First-principles data

r²SCAN gives an interstitial He atom in tungsten carbide (WC) [P-6m2, No. 187] (energetically preferred site, He with 3 W and 6 C neighbors) a d_min(He-W) of 1.83 angstrom, a d_min(He-C) of 2.22 angstrom and a shortest distance from He to any W site of the undistorted host lattice of 1.68 angstrom.